We ran RPBE ΔSCF on r2SCAN+rVV10 geometries on a surface W atom (bonded to 10 W, and to 2 C of the adsorbate; level with the adsorbate-free surface's top heavy atom) beside intact adsorbed (2,4-dimethylpentadienyl)(ethylcyclopentadienyl)ruthenium on pristine W(110) (coverage 0.88 × 10¹⁴ cm⁻²) (remark: its lab check passed, but had no case like this; partly dissociated, with a bond stretched by over 18%) and found that its core-level W 4f7/2 binding energy (from the Fermi level, calibrated to one measured line) is 31.08 eV and its core-level W 4f7/2 binding-energy shift (relative to the substrate's own line) is -0.32 eV.
When a W atom (bonded to 10 W at 2.57 to 3.20 Å and 2 Hf at 3.22 to 3.56 Å; 2.0 Å from the defect's centre; in the electrode's outer plane) at an O vacancy (1.9 Å into the monoclinic HfO2(010) from the electrode's outer plane) in a stack of monoclinic HfO2(010) between W(110) electrodes with 5.6 more O per nm² is calculated with PBEsol ΔSCF on r2SCAN geometries (remark: atoms' shifts narrowly missed their lab check; one small model of the interface), the core-level W 4f7/2 binding energy (from the Fermi level, calibrated to one measured line) is 30.74 eV, the core-level W 4f binding-energy shift (relative to the mean line inside the electrode without the defect) is -0.40 eV, the initial-state part of the W 4f shift (relative to the mean line inside the electrode without the defect) is -0.29 eV and the final-state (screening) part of the W 4f shift (relative to the mean line inside the electrode without the defect) is -0.11 eV.